1. monoclinic Ga2PtY2 in C2/m, (010) face, 8.5 Å thick: vdW-DF3-opt2 (remark: doubtful: it includes the strain energy of another functional's geometry) E_surf 1.55 J/m²
2. trigonal AlCu2Ni3 in P-3m1, (0001) face, 18.5 Å thick: DFT-HSE06 work function φ 4.84 eV
3. CrNi5 in P4/mmm: DFT-PBEsol calculated energy gap 0.00 eV
4. tetragonal In2YBa in P4/mmm, (110) face, 13.8 Å thick: DFT-PBEsol E_surf 0.71 J/m²
5. orthorhombic sodium tin tribromide in Cmc2_1, 2D form, 1 ML: DFT-HSE06 ionization potential 6.80 eV
6. trigonal Ni2Fe7 in P-3m1: EAM (force field) cell volume per atom 11.2 Å³/atom
7. trigonal Sn5Ge7 in P3: DFT-PBEsol average DOS within approximately ±0.4 eV of the Fermi level 0.129 states/eV per atom
8. tetragonal Pd6PtCr in P4/mmm, neutral point defect Vac_Pd (site 1 of 2), 32-atom simulation cell, with respect to the elemental phases: DFT-r2SCAN E_f 1.33 eV
9. In3Yb, (111)-oriented film, ca. 8 Å thick, outermost indium exchanged for gallium: DFT-HSE06 (remark: doubtful) average DOS within approximately ±0.2 eV of the Fermi level 0.460 states/eV per atom
10. orthorhombic In2ScS4 in Imma, neutral point defect Cu_i, 28-atom simulation cell, with respect to the elemental phases: PET-MAD-S 1.6 (machine-learned potential) E_f 0.06 eV
11. monoclinic ordered SrPbSTe0.5Se0.5 in Pm: DFT-PBEsol cell volume per atom 29.1 Å³/atom
12. Nb5Te4 in I4/m: DFT-r2SCAN average DOS within approximately ±0.4 eV of the Fermi level 0.590 states/eV per atom
13. In2GaPAs2 in Pm, Sn substituting for As (site 4 of 4), 1 in 8: DFT (LDA) (remark: doubtful: it includes the strain energy of another functional's geometry) energy of substitution 1.35 eV
14. hexagonal Ni3SrSi2 in P6_3/mmc, neutral point defect Vac_Sr, 36-atom simulation cell, with respect to the elemental phases: DFT-PBEsol E_f 3.31 eV
15. trigonal PtSn3S6Se2 in P3m1: DFT-r2SCAN calculated widest band gap in the vicinity of the Fermi level 0.549 eV, calculated highest occupied to lowest unoccupied eigenvalue gap 0.549 eV
16. monoclinic CdSbO2Cl in P2_1/m, (110) face, 6.6 Å thick: DFT-HSE06 ionization potential 7.06 eV
17. monoclinic RbCl2F in Cm, (010) face, 9.2 Å thick: DFT (LDA) (remark: doubtful: it includes the strain energy of another functional's geometry) E_surf 0.17 J/m²
18. orthorhombic Pb2U in Cmmm, (100) face, 6.7 Å thick: DFT (LDA) (remark: doubtful: it includes the strain energy of another functional's geometry) E_surf 0.77 J/m²
19. tetragonal AgNa2AsS4 in I-4, (100) face, 3.5 Å thick: DFT-PBEsol electron affinity 3.95 eV
20. tetragonal Zn4PdCa2Si3 in P-4m2, point defect Ag_Zn (site 1 of 3), 1-in-12 replacement: DFT-PBEsol (remark: doubtful: it relaxed to a cell whose proportions differ from the given one's by over 8%) energy of substitution 0.13 eV
21. LaPt4CuGa2 in R-3m, Si substituting for Ga, 1 in 8: DFT (LDA) average DOS within approximately ±0.4 eV of the Fermi level 0.395 states/eV per atom
22. monoclinic Sc8P3S4 in C2/m, neutral point defect Vac_Sc (next to 3 P and 3 S), 30-atom simulation cell, with respect to the elemental phases: DFT (LDA) (remark: doubtful: it includes the strain energy of another functional's geometry) E_f 3.84 eV
23. orthorhombic ordered Si0.5Ge0.5 in Pmma, (100) face, H-capped slab of thickness 7.8 Å: DFT-r2SCAN electron affinity 3.34 eV
24. tetragonal IrFe5 in P4/mmm, (101) face, 10.7 Å thick: optB88-vdW average DOS within approximately ±0.2 eV of the Fermi level 1.059 states/eV per atom, spin polarisation in the vicinity of the Fermi level -8.36 %, maximum atom-resolved spin moment 3.126 Bohr magnetons